breaking of the silicon–silicon bond in Si(SiH3)(SnH3)(OH)-SiH3 (a molecular model of SiGeSn) by the F⁻ ion in water, 3 added explicit waters, c(etchant) = 1 mol/L, along the associative path
functional: ωB97M-V/C-PCM//B3LYP-D4
remark: this method missed its lab check
Gibbs energy of the product complex relative to the separated reactants (25 °C): -57.2 kJ/mol

the aqueous cleavage of the In-N bond of In(OH)2(H2O)-NHIn(OH)2(H2O) (a cluster model of InN) by H3PO4, 3 further explicit waters, etchant at 1 mol/L, a path on which the metal first binds the new group
functional: ωB97M-V/C-PCM//B3LYP-D4
remark: this method missed its lab check; includes the metal's uptake of water; the metal may hold too few waters; forms with a further bridge, which can be much lower, were left out
Gibbs energy of the product complex relative to the separated reactants (25 °C): -60.7 kJ/mol

the aqueous cleavage of the Ge-O bond of Ge(OH)3-OGe(OH)3 (a cluster model of GeO2) by acid hydrolysis with H3O⁺, 3 further explicit waters, etchant at 1 mol/L, associative path
functional: ωB97M-V/SMD//B3LYP-D4
remark: this method missed its lab check; probably too high, as the hydronium must stay beside the bond
Gibbs energy of the product complex relative to the separated reactants (25 °C): 36.4 kJ/mol

F⁻-induced Si–Ge bond scission in the SiGe model cluster Si(GeH3)2F-GeH3 in water, 3 added explicit waters, c(etchant) = 1 mol/L, along the associative path
functional: ωB97M-V/C-PCM//B3LYP-D4
remark: this method missed its lab check
Gibbs energy of the product complex relative to the separated reactants (25 °C): -81.2 kJ/mol

the aqueous cleavage of the Si-H bond of Si(SiH3)(NH2)(OH)-H (a cluster model of silicon with nitrogen) by HF2⁻, 3 further explicit waters, etchant at 1 mol/L, associative path
functional: ωB97M-V/SMD//B3LYP-D4
remark: this method missed its lab check
Gibbs energy of the product complex relative to the separated reactants (25 °C): -102.4 kJ/mol

cleavage of the Si–Ge bond by aqueous OH⁻ in the SiH(SiH3)2-GeH3 cluster model of SiGe, 3 added explicit waters, c(etchant) = 1 mol/L, along the associative path
functional: ωB97M-V/C-PCM//B3LYP-D4
remark: this method missed its lab check
Gibbs energy of the product complex relative to the separated reactants (25 °C): -44.8 kJ/mol

Si–O bond scission in aqueous Si(OSiH3)2F-OSiH3, a molecular model of SiO2, by H2O with the aid of H2SO4, extra explicit H2O: 3, etchant: 1 mol/L, preassociated, mechanism: associative
functional: r²SCAN-D4/SMD//B3LYP-D4
remark: this method missed its lab check
Gibbs energy of the product complex relative to the separated reactants (25 °C): 39.6 kJ/mol

the aqueous cleavage of the Si-N bond of Si(NH2)3-NHCH3 (a cluster model of SiCN) by acid hydrolysis with H3O⁺, 3 further explicit waters, etchant at 1 mol/L, associative path
functional: PBE0-D3(BJ)/SMD//B3LYP-D4
remark: this method missed its lab check
Gibbs energy of the product complex relative to the separated reactants (25 °C): -136.0 kJ/mol

Si-O hydrolysis aided by F⁻ (aqueous, SiO2 modeled as the cluster Si(OSiH3)2F-OSiH3), 3 added explicit waters, c(etchant) = 1 mol/L, along the associative path
functional: ωB97M-V/SMD//B3LYP-D4
remark: this method missed its lab check
Gibbs energy of the product complex relative to the separated reactants (25 °C): 26.1 kJ/mol

F⁻-induced W–O bond scission in the WO3 model cluster WO2(OH)-OWO2OH in water, 3 additional explicit waters, etchant concentration 1 mol/L, via initial coordination of the entering group to the metal
functional: DLPNO-CCSD(T)/CBS//B3LYP-D4 plus ωB97M-V/SMD solvation
remark: this method missed its lab check; includes the metal's uptake of water; the metal may hold too few waters; forms with a further bridge, which can be much lower, were left out
Gibbs energy of the product complex relative to the separated reactants (25 °C): -24.2 kJ/mol

aqueous-phase attack of the H2F3⁻ ion that cleaves the Si–N bond of Si(NH2)2F-NHSiH3 (a cluster representing silicon nitride), 3 added explicit waters, c(etchant) = 1 mol/L, along the associative path
functional: LC-ωPBE-D3(BJ)/SMD//B3LYP-D4
remark: this method missed its lab check
Gibbs energy of the product complex relative to the separated reactants (25 °C): -68.0 kJ/mol

Ge–O bond breaking by H3PO4(aq) in the oxide of SiGe modeled as a Ge(OH)3-OSi(OH)3 cluster, 3 added explicit waters, c(etchant) = 1 mol/L, along the associative path
functional: ωB97M-V/C-PCM//B3LYP-D4
remark: this method missed its lab check
Gibbs energy of the product complex relative to the separated reactants (25 °C): 15.9 kJ/mol

the aqueous oxidation of the Ga-P bond of GaCl2(H2O)-PH2 (a cluster model of GaP) by H2O2, 3 further explicit waters, etchant at 1 mol/L, multistep oxidation
functional: ωB97M-V/C-PCM//B3LYP-D4
remark: this method missed its lab check; includes the metal's uptake of water; the metal may hold too few waters
Gibbs energy of the product complex relative to the separated reactants (25 °C): -341.8 kJ/mol

the aqueous cleavage of the Si-O bond of Si(OSiH3)(OH)F-OSiH3 (a cluster model of SiO2) by acid hydrolysis with H3O⁺, 3 further explicit waters, etchant at 1 mol/L, associative path
functional: PBE0-D3(BJ)/SMD//B3LYP-D4
remark: this method missed its lab check; probably too high, as the hydronium must stay beside the bond
Gibbs energy of the product complex relative to the separated reactants (25 °C): 44.2 kJ/mol

aqueous-phase attack of the OH⁻ ion that cleaves the Si–N bond of Si(NH2)F2-NHSiH3 (a cluster representing silicon nitride), 3 added explicit waters, c(etchant) = 1 mol/L, along the associative path
functional: ωB97M-V/C-PCM//B3LYP-D4
remark: this method missed its lab check
Gibbs energy of the product complex relative to the separated reactants (25 °C): -70.4 kJ/mol

the aqueous cleavage of the Si-O bond of SiF3-OPO(OH)2 (a cluster model of phosphosilicate glass) by HF2⁻, 3 further explicit waters, etchant at 1 mol/L, associative path
functional: ωB97M-V/SMD//B3LYP-D4
remark: this method missed its lab check
Gibbs energy of the product complex relative to the separated reactants (25 °C): -106.7 kJ/mol

cleavage of the Si–Ge bond by aqueous HF2⁻ in the SiH2F-GeH3 cluster model of SiGe, 3 added explicit waters, c(etchant) = 1 mol/L, along the associative path
functional: DLPNO-CCSD(T)/CBS//B3LYP-D4 plus ωB97M-V/SMD solvation
remark: this method missed its lab check
Gibbs energy of the product complex relative to the separated reactants (25 °C): -105.9 kJ/mol

oxidation of the Ge–Si bond in Ge(SiH3)(OH)2-SiH3 (a cluster model of SiGe) by aqueous H2O2 in the presence of NH3, 3 extra explicit H2O, preassociated etchant at 1 mol/L, multistep oxidation
functional: ωB97M-V/C-PCM//B3LYP-D4
remark: this method missed its lab check
Gibbs energy of the product complex relative to the separated reactants (25 °C): -424.8 kJ/mol

the aqueous cleavage of the Si-N bond of Si(OH)3-NH2 (a cluster model of silicon nitride) by water (helped by H2SO4), 3 further explicit waters, etchant at 1 mol/L, its parts already together, associative path
functional: r²SCAN-D4/SMD//B3LYP-D4
remark: this method missed its lab check
Gibbs energy of the product complex relative to the separated reactants (25 °C): -88.7 kJ/mol

the aqueous cleavage of the Si-Si bond of Si(SiH3)2(OH)-SiH3 (a cluster model of silicon) by OH⁻ with N(CH3)4⁺, 3 further explicit waters, etchant at 1 mol/L, its parts already together, associative path
functional: ωB97M-V/SMD//B3LYP-D4
remark: this method missed its lab check
Gibbs energy of the product complex relative to the separated reactants (25 °C): -101.9 kJ/mol

H2SO4-induced splitting of Ga(OH)2(H2O)-AsH2 (GaAs model cluster) at its Ga–As bond under aqueous conditions, pathway with the new ligand coordinating to the metal first, 3 additional explicit waters, preformed etchant complex at 1 mol/L
functional: ωB97M-V/C-PCM//B3LYP-D4
remark: this method missed its lab check; includes the metal's uptake of water; the metal may hold too few waters
Gibbs energy of the product complex relative to the separated reactants (25 °C): -43.1 kJ/mol

the aqueous cleavage of the Si-O bond of Si(OH)3-OB(OH)3⁻ (a cluster model of borosilicate glass) by water (helped by H3PO4), 3 further explicit waters, etchant at 1 mol/L, associative path
functional: ωB97M-V/C-PCM//B3LYP-D4
remark: this method missed its lab check
Gibbs energy of the product complex relative to the separated reactants (25 °C): -21.0 kJ/mol

the aqueous cleavage of the Si-Si bond of SiH2(OH)-SiH2PH2 (a cluster model of phosphorus-doped silicon) by F⁻, 3 further explicit waters, etchant at 1 mol/L, associative path
functional: DLPNO-CCSD(T)/CBS//B3LYP-D4 plus ωB97M-V/SMD solvation
remark: this method missed its lab check
Gibbs energy of the product complex relative to the separated reactants (25 °C): -59.7 kJ/mol

HF-induced splitting of Si(OH)3-SnH3 (SiGeSn model cluster) at its Si–Sn bond under aqueous conditions, 3 added explicit waters, c(etchant) = 1 mol/L, along the associative path
functional: PBE0-D3(BJ)/SMD//B3LYP-D4
remark: this method missed its lab check
Gibbs energy of the product complex relative to the separated reactants (25 °C): -82.5 kJ/mol

the aqueous cleavage of the Ge-O bond of GeCl2(OH)-OGeH3 (a cluster model of GeO2) by HF2⁻, 3 further explicit waters, etchant at 1 mol/L, associative path
functional: ωB97M-V/C-PCM//B3LYP-D4
remark: this method missed its lab check
Gibbs energy of the product complex relative to the separated reactants (25 °C): -15.1 kJ/mol

the aqueous cleavage of the Si-N bond of Si(OSiH3)(NH2)2-NHSiH3 (a cluster model of silicon oxynitride) by water, 3 further explicit waters, in pure water, associative path
functional: r²SCAN-D4/SMD//B3LYP-D4
remark: this method missed its lab check
Gibbs energy of the product complex relative to the separated reactants (25 °C): -44.9 kJ/mol

the aqueous cleavage of the Si-Si bond of Si(OSiH3)3-SiH3 (a cluster model of silicon under its native oxide) by HF2⁻, 3 further explicit waters, etchant at 1 mol/L, associative path
functional: ωB97M-V/C-PCM//B3LYP-D4
remark: this method missed its lab check
Gibbs energy of the product complex relative to the separated reactants (25 °C): -107.3 kJ/mol

reaction of H3PO4 with the Si(OH)2O(SiH2O)2 ring (a cluster representing strained SiO2) in water that breaks the Si–O bond of Si(OH)2-O, 3 added explicit waters, c(etchant) = 1 mol/L, along the associative path
functional: r²SCAN-D4/SMD//B3LYP-D4
remark: this method missed its lab check
Gibbs energy of the product complex relative to the separated reactants (25 °C): 0.9 kJ/mol

the aqueous cleavage of the Ge-O bond of Ge(OH)3-OH by HF2⁻, 3 further explicit waters, etchant at 1 mol/L, associative path
functional: ωB97M-V/SMD//B3LYP-D4
remark: this method missed its lab check
Gibbs energy of the product complex relative to the separated reactants (25 °C): -16.3 kJ/mol

aqueous cleavage of the Si-O bond of SiF3-OAs(OH)2 (a cluster model of arsenic-doped oxide) by water, associative route in pure H₂O, 3 explicit waters in addition to the reactants
functional: ωB97M-V/C-PCM//B3LYP-D4
remark: this method missed its lab check
Gibbs energy of the product complex relative to the separated reactants (25 °C): 17.1 kJ/mol

the aqueous cleavage of the Ge-Ge bond of GeF3-GeH3 (a cluster model of germanium) by F⁻, 3 further explicit waters, etchant at 1 mol/L, associative path
functional: PBE0-D3(BJ)/SMD//B3LYP-D4
remark: this method missed its lab check
Gibbs energy of the product complex relative to the separated reactants (25 °C): 1.7 kJ/mol

the aqueous cleavage of the Si-N bond of Si(NHSiH3)2F-NHSiH3 (a cluster model of silicon nitride) by HF with H3O⁺, 3 further explicit waters, etchant at 1 mol/L, its parts already together, associative path
functional: r²SCAN-D4/SMD//B3LYP-D4
remark: this method missed its lab check
Gibbs energy of the product complex relative to the separated reactants (25 °C): -72.0 kJ/mol